Calculated properties

Q: What does PBEsol on HSE06 geometries give for Co<sub>Zr</sub> in monoclinic zirconia (P2<sub>1</sub>/c, #14) (charge 0, spin 5/2, about C1 symmetry, nucleus: Zr with 7 O at 2.05 to 2.26 Å, 3.8 Å from the atom with the most spin) (remark: hardly checked against measurements for such a metal; the isotropic part is numerically unsure by about 3 MHz; the isotropic part lacks core polarization)?
A: The a<sub>iso</sub>(⁹¹Zr) is -4.88 MHz.

Q: What does DD-PBE0 on HSE06 geometries give for a nearest-neighbor Al<sub>Hf</sub>–Al<sub>Hf</sub> pair in ordered Hf<sub>0.5</sub>Zr<sub>0.5</sub>O<sub>2</sub> (Pc, #7) (polar orthorhombic phase, Hf and Zr in alternate (001) planes, charge -1, spin 1/2, about C1 symmetry, nucleus: Zr with 7 O at 2.05 to 2.35 Å, 3.52 Å from the atom with the most spin) (remark: this charge is never the stable one; the isotropic part is numerically unsure by about 3 MHz; the isotropic part lacks core polarization)?
A: The a<sub>iso</sub>(⁹¹Zr) is 2.95 MHz.